{"compound": "CaTaNbO6", "space_group": "#163", "system": "electrons as charge carriers", "method": "HSE06 + SOC", "S (300 K, doping 1e+18 cm⁻³) [μV K⁻¹]": -702, "S (300 K, doping 1e+19 cm⁻³) [μV K⁻¹]": -504, "S (300 K, doping 1e+20 cm⁻³) [μV K⁻¹]": -309, "S (300 K, doping 1e+21 cm⁻³) [μV K⁻¹]": -133}
{"compound": "Mg2TeSe", "space_group": "P3m1", "system": "holes", "method": "HSE06 + SOC", "S (300 K, doping 1e+18 cm⁻³) [μV K⁻¹]": 488, "S (300 K, doping 1e+19 cm⁻³) [μV K⁻¹]": 293, "S (300 K, doping 1e+20 cm⁻³) [μV K⁻¹]": 117, "S (300 K, doping 1e+21 cm⁻³) [μV K⁻¹]": 23}
{"compound": "Mg4Se3S", "space_group": "R3m", "system": "holes", "method": "r²SCAN + SOC", "S (300 K, doping 1e+18 cm⁻³) [μV K⁻¹]": 511, "S (300 K, doping 1e+19 cm⁻³) [μV K⁻¹]": 315, "S (300 K, doping 1e+20 cm⁻³) [μV K⁻¹]": 140, "S (300 K, doping 1e+21 cm⁻³) [μV K⁻¹]": 76}
{"compound": "KGaH4 (potassium gallium hydride)", "space_group": "#62", "system": "electrons as charge carriers", "method": "r²SCAN + SOC", "S (300 K, doping 1e+18 cm⁻³) [μV K⁻¹]": -640, "S (300 K, doping 1e+19 cm⁻³) [μV K⁻¹]": -443, "S (300 K, doping 1e+20 cm⁻³) [μV K⁻¹]": -253, "S (300 K, doping 1e+21 cm⁻³) [μV K⁻¹]": -91}
{"compound": "Rb2LiAsO4", "space_group": "Cmc21", "system": "electrons", "method": "r²SCAN + SOC", "S (300 K, doping 1e+18 cm⁻³) [μV K⁻¹]": -395, "S (300 K, doping 1e+19 cm⁻³) [μV K⁻¹]": -205, "S (300 K, doping 1e+20 cm⁻³) [μV K⁻¹]": -64}
{"compound": "clinopyroxene magnesium metagermanate", "system": "electrons as charge carriers", "method": "HSE06 + SOC", "S (300 K, doping 1e+18 cm⁻³) [μV K⁻¹]": -368, "S (300 K, doping 1e+19 cm⁻³) [μV K⁻¹]": -181, "S (300 K, doping 1e+20 cm⁻³) [μV K⁻¹]": -53}
{"compound": "6-manganese tetraphosphide", "system": "electrons as charge carriers", "method": "r²SCAN + SOC", "remark": "The undoped crystal's own electrons and holes change the coefficient by 10 μV/K or more up to 10¹⁸ per cm³ at 600 K and up to 10²⁰ at 900 K, and the second set's often at heavier doping and lower temperature too. Those values, of which some even have their sign reversed, hang on the gap, and on giving electrons and holes the same relaxation time. r2SCAN usually makes a gap too narrow. HSE06 gives these bands a gap of 1.61 eV", "S (300 K, doping 1e+18 cm⁻³) [μV K⁻¹]": -654, "S (300 K, doping 1e+19 cm⁻³) [μV K⁻¹]": -456, "S (300 K, doping 1e+20 cm⁻³) [μV K⁻¹]": -261, "S (300 K, doping 1e+21 cm⁻³) [μV K⁻¹]": -83}
{"compound": "LuAlO3", "space_group": "Imma", "system": "electrons", "method": "r²SCAN + SOC", "S (300 K, doping 1e+18 cm⁻³) [μV K⁻¹]": -452, "S (300 K, doping 1e+19 cm⁻³) [μV K⁻¹]": -258, "S (300 K, doping 1e+20 cm⁻³) [μV K⁻¹]": -96, "S (300 K, doping 1e+21 cm⁻³) [μV K⁻¹]": -24}